Task: estimate the PBEsol + Landauer transport result for the Σ5 (001) twist grain boundary in fcc Cu (remark: the same calculation in r2SCAN missed its lab check).
Answer: RA product 0.160 fΩ m², mean electron reflection probability 15.1 % and Landauer G/A 0.9430 ×10¹⁵ S/m²

Q: What does LAK + Landauer transport give for the hcp Ru(0001) / D022 Al3Nb(112) junction (listed from the bottom up, matched at 13:3 surface cells, strained by up to 2%, each crystal's close-packed rows turned from the last one's by 21°) (remark: the same calculation in r2SCAN missed its lab check on sharp joins of pure metals; an idealized interface; sensitive to the cell, as the crystal has few channels)?
A: The RA product is 9.25 fΩ m², the electron reflection coefficient R (mean), bottom Ru side incidence is 96.1 %, the mean electron reflection probability, upper Al3Nb side is 26.4 % and the Landauer G/A is 0.06620 ×10¹⁵ S/m².

Task: estimate the PBEsol + Landauer transport result for the (11-24)[1-100] symmetric tilt grain boundary in AlB2-type TiB2 (remark: the same calculation in r2SCAN missed its lab check on pure metals' clean boundaries; a lower structure may exist).
Answer: RA product 5.55 fΩ m², mean electron reflection probability 62.9 % and Landauer G/A 0.1135 ×10¹⁵ S/m²

Task: estimate the PBEsol + Landauer transport result for the Σ77 (645)[11-2] symmetric tilt grain boundary in CsCl-type RuAl (remark: the same calculation in r2SCAN missed its lab check on pure metals' clean boundaries).
Answer: RA product 1.15 fΩ m², mean electron reflection probability 61.4 % and Landauer G/A 0.5353 ×10¹⁵ S/m²

Q: What does LAK + Landauer transport give for a pair of cubic L1_2 Al3Sc(111) leads joined through 11.5 × 10¹⁴ atoms cm⁻² of carbon (listed from the bottom up, close-packed rows parallel, the two leads aligned) (remark: the same calculation in r2SCAN missed its lab check on sharp joins of pure metals; an idealized interface)?
A: The RA product is 3.01 fΩ m², the mean electron reflection probability is 61.9 % and the Landauer G/A is 0.2057 ×10¹⁵ S/m².

Q: What does r²SCAN + Landauer transport give for the hcp Ru(0001) / NiSi(010) (MnP type) junction (listed from the bottom up, matched at 13:3 surface cells, strained by up to 2.8%, each crystal's close-packed rows turned from the last one's by 3°) (remark: this method missed its lab check on sharp joins of pure metals; an idealized interface; a lower structure may exist)?
A: The RA product is 1.71 fΩ m², the electron reflection coefficient R (mean), bottom Ru side incidence is 79.6 %, the mean electron reflection probability, upper NiSi side is 37.5 % and the Landauer G/A is 0.3428 ×10¹⁵ S/m².

Task: estimate the PBEsol + Landauer transport result for the Σ11 (441)/(-2-25)[1-10] asymmetric tilt grain boundary in fcc Rh (remark: the same calculation in r2SCAN missed its lab check; a lower structure may exist; may depend on the cell's size).
Answer: RA product 0.360 fΩ m², 1 − T̄ for electrons incident from the (441) grain (T̄ = mean transmission probability) 44.9 %, 1 − T̄ for electrons incident from the (-2-25) grain (T̄ = mean transmission probability) 46.0 % and Landauer G/A 1.261 ×10¹⁵ S/m²

Task: estimate the PBEsol + Landauer transport result for the 78° (1 -2 4)/(-1 0 1) asymmetric grain boundary in FeB-type TiSi (remark: the same calculation in r2SCAN missed its lab check on pure metals' clean boundaries; a lower structure may exist).
Answer: RA product 6.45 fΩ m², 1 − T̄ for electrons incident from the (1 -2 4) grain (T̄ = mean transmission probability) 62.1 %, 1 − T̄ for electrons incident from the (-1 0 1) grain (T̄ = mean transmission probability) 61.7 % and Landauer G/A 0.09593 ×10¹⁵ S/m²